DFT results

When Tl2MnF5·H2O [Cmcm] is calculated with r2SCAN+U+rVV10, the energy separation to the next valence band of the same spin is 0.09 eV.

We ran r2SCAN shifted to the HSE06 gap on N2OZr2 [P1] and found that its E_onset (direct absorption, α = 1/μm) is 3.30 eV, its calculated absorption onset relative to the band gap is 0.47 eV, its E_onset (direct absorption, α = 10/μm) is 3.89 eV, its absorption coefficient at 589 nm from direct transitions is 0.00 per μm and its photovoltaic efficiency limit of a 0.5 μm film from direct optical transitions is 2.4 %.

When rubidium platinum phosphide (Rb4PtP2) [R-3m] is calculated with r2SCAN+rVV10, the mean Bader basin volume V_Bader of Rb is 31.8 Å³, the mean Bader basin volume V_Bader of Pt is 35.3 Å³ and the mean Bader basin volume V_Bader of P is 44.0 Å³.

When C2Na2O6Pb [R-3] is calculated with r²SCAN, the electron DOS effective mass is 1.6 m_0, the 300 K effective density of conduction-band states N_C is 5.1e+19 cm⁻³, the gap to the next-higher conduction band is 1.35 eV, the hole effective mass m_p* is 5.7 m_0, the hole DOS effective mass is 14 m_0 and the 300 K effective density of valence-band states N_V is 1.4e+21 cm⁻³.

When the Sc-Ru-Ir compound Sc4Ru3Ir [I4/mmm] is calculated with r²SCAN, the mean Bader charge on scandium atoms is 1.52 e, the mean Bader charge on ruthenium atoms is -1.39 e and the mean Bader charge on iridium atoms is -1.89 e.

We ran r²SCAN on the Ni-Pt compound NiPt [P4/nmm] and found that its reflectance at 450 nm is 64 %, its reflectance at 550 nm is 69 %, its reflectance at 633 nm is 73 % and its reflectance at 650 nm is 74 %.

We ran r²SCAN on the Y-Mg-Ru compound YMgRu [P-62m] and found that its product of resistivity and electron mean free path along the least favourable axis is 22.2 ×10⁻¹⁶ Ω m².

We ran r²SCAN on the Pd-Pt-Al compound Pd4Pt4Al [I4/mmm] and found that its Re ε_r at 633 nm wavelength is -13 and its ε_2 at 633 nm is 21.

When the Ca-Mg-Au-Ga compound CaMg2Au2Ga2 [R-3m] is calculated with r²SCAN, the mean Bader basin volume V_Bader of Ca is 14.6 Å³, the mean Bader basin volume V_Bader of Mg is 6.8 Å³, the mean Bader basin volume V_Bader of Au is 35.8 Å³ and the mean Bader basin volume V_Bader of Ga is 22.1 Å³.

When RbWF6 [P-1] is calculated with r2SCAN+U shifted to the HSE06 gap, the refractive index n at 28° from [100] (λ = 589 nm) is 1.57, the n (λ = 589 nm, E at 39° to b) is 1.58 and the refractive index at 589 nm at 57° to the c axis is 1.60.

When Na3Ba2EuBiSb2 [Amm2] is calculated with r2SCAN+rVV10, the hole effective mass along [100] is 5.2 m_0.

We ran r²SCAN on the Y-Sc-Sn compound YSc2Sn [Cmcm] and found that its Y 4d PDOS at E_F (states/eV/Y atom) is 0.97, its Sc 3d PDOS at E_F (states/eV/Sc atom) is 0.65, its Sn 5s PDOS at E_F (states/eV/Sn atom) is 0.007 and its Sn 5p PDOS at E_F (states/eV/Sn atom) is 0.11.